Simulation summary

Task: estimate the SevenNet-0 (machine-learned potential) result for Hf2NbWC4 in C2/m.
Answer: enthalpy of formation -0.6 eV/atom

Task: estimate the rev-vdW-DF2 result for trigonal Se3SnTe3Zr2 in P3m1.
Answer: enthalpy of formation -0.8 eV/atom

Task: estimate the PET-OMat-S+D3(BJ) (machine-learned potential) result for rhombohedral Cd2Hg2MgSe5 in R3m.
Answer: enthalpy of formation -0.5 eV/atom

Q: What does vdW-DF-cx give for tetragonal MoN4Zr4 in I4/m (remark: doubtful: it includes the strain energy of another functional's geometry)?
A: The enthalpy of formation is -1.8 eV/atom.

Q: What does revTPSS give for monoclinic Ge2HfO8Sn in C2/m (remark: doubtful: it includes the strain energy of another functional's geometry)?
A: The enthalpy of formation is -2.1 eV/atom.

Task: estimate the r²SCAN result for cubic BMg2Pd6 in Fm-3m.
Answer: enthalpy of formation -0.6 eV/atom

Task: estimate the BEEF-vdW result for Be3CdZn3S7 in R3m (remark: doubtful: it includes the strain energy of another functional's geometry).
Answer: enthalpy of formation -0.9 eV/atom

Q: What does PBEsol give for monoclinic B4Cr3Mo in Pm?
A: The enthalpy of formation is -0.5 eV/atom.

Task: estimate the WC result for monoclinic Mg2Ni2Si3 in C2/m (remark: doubtful: it includes the strain energy of another functional's geometry).
Answer: enthalpy of formation -0.4 eV/atom

Q: What does PBEsol give for Na2TlAsO4 in I-42m?
A: The enthalpy of formation is -1.5 eV/atom.

Q: What does TPSS give for rhombohedral Al2Au2Mg2Sr in R-3m?
A: The enthalpy of formation is -0.4 eV/atom.

Task: estimate the OFR2 result for orthorhombic IrMo3Ta4 in Pmmm.
Answer: enthalpy of formation -0.3 eV/atom

Q: What does HSE06 give for MoPt5Cu4 in P4/mmm?
A: The enthalpy of formation is -0.2 eV/atom.

Task: estimate the r²SCAN result for trigonal HfMnSb2 in P-3m1.
Answer: enthalpy of formation -0.4 eV/atom

Q: What does HSE06 give for tetragonal As2Co2Y in I4/mmm?
A: The enthalpy of formation is -0.7 eV/atom.

Q: What does LDA give for trigonal Ca2Cl2Te in P-3m1?
A: The enthalpy of formation is -2.4 eV/atom.

Task: estimate the MACE-MPA-0 (machine-learned potential) result for orthorhombic Hf2O6PbSr in Pmma (Pmma order with 33% unlike pairs).
Answer: enthalpy of formation -3.1 eV/atom

Q: What does SevenNet-0 (machine-learned potential) give for OsAl2B2 in P4/mbm?
A: The enthalpy of formation is -0.3 eV/atom.

Q: What does rMS-RPBEl give for monoclinic PdPtTi2 in Pm (remark: doubtful: it includes the strain energy of another functional's geometry)?
A: The enthalpy of formation is -0.8 eV/atom.

Q: What does MS2 give for monoclinic As2GaIn3N2 in Cm (remark: doubtful: it includes the strain energy of another functional's geometry)?
A: The enthalpy of formation is 0.0 eV/atom.

Task: estimate the r²SCAN+D3(BJ) result for rhombohedral MoS3Se3TiZr in R3.
Answer: enthalpy of formation -1.2 eV/atom

Q: What does MS-B86bl give for rhombohedral Cd2N2Ni3Y3 in R-3m (remark: doubtful: it includes the strain energy of another functional's geometry)?
A: The enthalpy of formation is -0.3 eV/atom.

Q: What does PET-MAD-S 1.6 (machine-learned potential) give for rhombohedral GePb5Sn4 in R3m?
A: The enthalpy of formation is 0.1 eV/atom.

Task: estimate the PET-OMAD-S (machine-learned potential) result for cubic Cu6PbSe8W in F-43m.
Answer: enthalpy of formation -0.2 eV/atom

Task: estimate the PBEsol result for cubic O6PtSr2V in Fm-3m.
Answer: enthalpy of formation -2.1 eV/atom

Q: What does rMS-RPBEl give for rhombohedral AgSmTe2 in R-3m (remark: doubtful: it includes the strain energy of another functional's geometry)?
A: The enthalpy of formation is -0.8 eV/atom.

Q: What does r²SCAN give for tetragonal CuPt12Ti3 in P4/mmm?
A: The enthalpy of formation is -0.8 eV/atom.

Task: estimate the PET-OMat-S (machine-learned potential) result for trigonal CoPtRu2Si5 in P3m1.
Answer: enthalpy of formation -0.3 eV/atom

Task: estimate the r²SCAN result for monoclinic CaO5Sn2 in C2/c.
Answer: enthalpy of formation -2.2 eV/atom

Task: estimate the HSE06 result for tetragonal NiPd2Sn in P4/mmm.
Answer: enthalpy of formation -0.5 eV/atom

Q: What does r²SCAN give for tetragonal C2CoLu in P4/nmm?
A: The enthalpy of formation is -0.4 eV/atom.

Task: estimate the optB88-vdW result for Y2Pt10In3Ga in Amm2 (remark: doubtful: it includes the strain energy of another functional's geometry).
Answer: enthalpy of formation -0.7 eV/atom